Compound  Symmetry  Case  Functional  Remark  Result
isolated F atom on free-standing pristine single-layer 1H-WSe₂  -  -  RPBE-D3(0) on r2SCAN+rVV10 geometries  r2SCAN+rVV10 missed the one such barrier measured; partly strain, at r2SCAN+rVV10's lattice constant  TS energy for crossing the sheet (free-atom reference) 1.77 eV; energy relative to ½ F₂ at the transition state for passing through 2.75 eV
the gas-phase protolysis SiClF2CH3 + HF → SiClF3 + CH4  -  -  PW6B95-D3(BJ)//ωB97X-D3(BJ)  -  enthalpy change from reactants to products at 298 K -129.1 kJ mol⁻¹
gaseous SbCl2Br  -  name: bromodichloroantimony  G0W0@ωB97X-D3(BJ)//ωB97X-D3(BJ)  -  vertical ionization energy from occupied level 1 (counted from the HOMO, degenerate levels as one) 10.4 eV
silver interstitial in amorphous GeSe₂  -  charge +1, mean over cells  PBEsol on r2SCAN geometries  not checked against measurements; a learned potential made the glass; the guest binds to a flaw of the glass in some cells  ΔE‡ for 10 Å migration from the lowest-energy site 0.58 eV
SiH₃Cl(ads) on NiSi₂(111) with Si termination and a precoverage of 15.6 Si/nm²  -  1.15 nm² cell  r2SCAN+rVV10//rev-vdW-DF2  the same calculation in rev-vdW-DF2 missed its lab check on clean surfaces  adsorption energy ΔE_ads (exothermic negative) -0.27 eV; shift in adsorption energy vs. the clean surface (positive if weaker) 0.03 eV
Nb substitutional at the In site of freestanding single-layer InSe  -  -  r2SCAN+rVV10  such values missed their lab check  E(2+/1+) - E_VBM -0.30 eV; E_CBM - E(2+/1+) 2.37 eV; (+2/+1) charge transition level relative to the vacuum level -6.57 eV; E(1+/0) - E_VBM 0.58 eV; E_CBM - E(1+/0) 1.49 eV; (+1/0) charge transition level relative to the vacuum level -5.69 eV
AlMe2Cl adsorbed on fluorinated rutile SnO2(110), with 4.7 terminal F and 4.7 bridging F per nm²  -  coverage 0.78 per nm², reacted: its Al on 2 F, rearranged, and in the adsorbate 1 Al-C bond opened and 1 C-C bond formed  r2SCAN+rVV10  electrons probably enter the slab's conduction band, so it's sensitive to the cell and method  nonlocal dispersion contribution to the adsorption energy -0.29 eV
amorphous Al₂O₃/amorphous InGaZn₄O₇ heterostructure  -  Zn atom (bonded to 3 O at 1.88 Å; 2.6 Å from the defect's centre; 2.7 Å into the amorphous InGaZn4O7 from the interface) at an O vacancy (charge +2; 1.4 Å into the amorphous InGaZn4O7 from the interface) in a stack  HSE06  one small model of the interface  ground-state intrinsic atomic orbital (IAO) charge on the zinc atom 1.44 e
polar orthorhombic hafnia  Pca2₁, orthorhombic  N–Al complex (N_O–Al_Hf), charge +3, spin 1/2, on the O site with 3 Hf at a mean 2.10 Å, about C1 symmetry, nucleus: Hf with 7 O at 2.08 to 2.28 Å, 3.01 Å from the atom with the most spin  DD-PBE0 on HSE06 geometries  the electron may be partly the host's own  integrated spin magnetization in the atom's Voronoi volume 0.002 electrons
zinc-blende gallium arsenide  F-43m, cubic  Zn–Ga complex (Zn_Ga–Ga_As), charge 0, spin 1/2, about Cs symmetry, nucleus: As with 4 Ga at 2.45 to 2.46 Å, 4.02 Å from the atom with the most spin, mean of 2 alike  DD-PBE0 on HSE06 geometries  probably depends on the cell's size; the isotropic part lacks core polarization  ⁷⁵As isotropic hfcc 23.8 MHz; axial hyperfine interaction parameter b for ⁷⁵As (where A∥ = a + 2b) 22.7 MHz
La-doped polar orthorhombic ZrO₂ (Pca2₁) with La on 6.25% of cation sites and charge-compensating vacancies on 1.56% of O sites  -  (111) film at +1% biaxial strain, one quasi-random Zr30La2O63 cell, uniform polarization reversal with oxygen crossing the cation planes, through Pbcm  PBEsol  not checked against measurements  ferroelectric switching barrier 130.9 meV per formula unit; energy of the polarization-reversed state with respect to the starting state, for a fixed dopant arrangement 1.7 meV per formula unit; switched charge density along c divided by two (P_s) 67.3 μC/cm2
the gas-phase ion-pair formation e⁻ + Cr(CO)5(CNMe) → Cr(CO)5⁺ + CNMe⁻ (as loosely held pieces) + e⁻  -  CNMe: methyl isocyanide  ωB97M-V//ωB97X-D3(BJ)  not checked against measurements; far from the other functionals; the double hybrid and the other functionals disagree; a ground state's spin is unsure  reaction threshold energy from thermochemistry at 0 K 9.49 eV
amorphous oxide with a metal composition of In:Ga:Zn = 3:2:1  -  O atom (bonded to 2 In and 1 Ga; 2.99 Å from the defect) at an O vacancy holding one H (charge -1; as H on metal; the missing O was bonded to 1 In, 1 Ga and 2 Zn; nearest metals Ga at 1.8 Å, Zn at 2.1 Å, In at 2.4 Å, Zn at 2.7 Å and Ga at 3.2 Å)  r2SCAN  not checked against measurements; a learned potential made the glass; it may ionize in a larger cell; metals trap two of the electrons, and in HSE06 such forms are almost never as stable as charge +1; without the cell's charged background, about 0.2 eV higher per unit of positive charge; with the core hole its sign may differ  ΔE_B(O 1s, initial state) with respect to the pristine-film O average -0.17 eV; initial-state O 1s core-level shift (CLS) from the same atom's binding energy in the pristine structure 0.31 eV
splitting of adsorbed CF into adsorbed carbon and fluorine atoms on the ruthenium (0001) surface already carrying 5.9 nitrogen atoms per square nanometer  -  1.02 nm² cell  optB88-vdW//rev-vdW-DF2  not checked against measurements  reaction energy with each species adsorbed separately 0.42 eV
amorphous oxide with a metal composition of In:Ga:Zn = 2:1:2  -  O atom (bonded to 2 In and 1 Zn; 3.15 Å from the defect) at interstitial H (charge -1; as a hydroxyl; nearest metals Zn at 2.5 Å, In at 2.7 Å, In at 2.8 Å, In at 3.0 Å and Zn at 3.1 Å)  HSE06 on r2SCAN geometries  such values missed their lab check; a learned potential made the glass; metals trap two of the electrons, and in HSE06 such forms are almost never as stable as charge +1; includes a lasting rearrangement of the glass  oxygen-17 quadrupolar coupling C_Q 4.61 MHz
surface reaction Mo(PF₃)₆_ads → Mo(PF₃)₅_ads + PF₃_ads on Mo(110) with an O precoverage of 6.8 × 10¹⁴ atoms/cm²  -  1.75 nm² cell  harmonic transition-state theory on rev-vdW-DF2  this method missed its lab check on clean surfaces' barriers  log10(k_1/s⁻¹), forward step, T = 200 °C -1.4; log10(k_1/s⁻¹), forward step, T = 300 °C 1.2; log10(k_1/s⁻¹), forward step, T = 400 °C 3.1; decadic logarithm of the reactive sticking coefficient at 300 °C in the absence of blocking by the layer -12.0
amorphous Zr2Al2O7  -  one N2 molecule, at one cell's bottleneck, in a ring of 3 Al, 2 Zr and 5 O atoms, centred 1.45 Å from the nearest atom of the undisturbed glass, closest contact N to O 2.20 Å  r2SCAN+rVV10  not checked against measurements; a learned potential made the glass; bonds of the glass change; for the intact gas, which may also react with the glass; a lower path may be missing  bottleneck energy of the easiest permeation path through the glass, relative to the permeant in vacuum 4.97 eV; E_a for diffusion (highest transition state on the easiest route through the glass vs. the most stable site) 4.05 eV; ZPE correction to the permeation barrier 0.07 eV
Si(111) whose top-layer Si atoms each carry one Cl  -  etch step F(g) → F (on the site's own Si), with none of the surface's bonds parted (the first reaction of F• near the Si-Si back bond of (*Si)3SiCl), 1.15 nm² cell  r2SCAN+rVV10  not checked against measurements; its electronic state is in doubt  ΔE_rxn (separated reactants → product) -2.97 eV
bare Co(0001) surface  -  ordered monolayer of the phosphonic acid C7H9O3P (R-PO(OH)2 → RPO3H* + ½ H2, R = benzyl), 3.17 molecules per nm², 1 per cell  rev-vdW-DF2  this kind of calculation missed its lab check  monolayer thickness (top atom of the uncoated surface to top atom of the molecules, excluding H) 6.7 angstrom
N on O's site with added H near the interface of amorphous Al2O3 on amorphous InGa3Zn2O8  -  6.3 Å into the amorphous InGa3Zn2O8 from interface 1  HISS  one site in one model; includes a wider rearrangement of the stack; its depth differs with its charge; not checked against measurements  H binding energy at fixed charge state q = +2 (free-atom reference, positive = bound) 3.79 eV
α-quartz silica  P3₂21, trigonal  F–N complex (Fᵢ–N_O), net spin 1 μB at charge +1 and 0 μB at charge 0  HISS  such values missed their lab check  E_em for electron capture at q = +1 (vertical, if radiative) 4.95 eV; Franck-Condon photoionization energy for electron release from charge 0 8.23 eV; vertical photoluminescence energy for hole capture at charge 0 0.74 eV; vertical photoionization energy for hole emission from charge state +1 4.02 eV
SrF₂(111) slab  -  reaction Sr* + 2 F* + 2 CO(g) → Sr vacancy + SrF2(CO)2(g) at a top Sr atom (originally bonded to 7 F), 1.29 nm² cell  rev-vdW-DF2//r2SCAN+rVV10  not checked against measurements  energy of the overall reaction per atom removed 5.60 eV
the reaction CC(O)CHC(O)O* → OC(O)CHCO* + C* on Rh(100)  -  -  rev-vdW-DF2  not checked against measurements  reaction energy with each species adsorbed separately -1.00 eV
Ga vacancy near the interface of Si₃N₄ on the polar faces of Al₀.₂₅Ga₀.₇₅N  -  3.2 Å into the Al0.25Ga0.75N from interface 1, the metal face, (0001), of Al0.25Ga0.75N against Si3N4, at a site bonded to 4 N  HSE06  one site in one model  spin-only total magnetic moment of the supercell, charge state -1 2 μ_B; smallest N-N interatomic distance across the vacant site (charge state -1) 3.46 angstrom; highest Hirshfeld atomic spin density, on N, q = -1 0.74 μ_B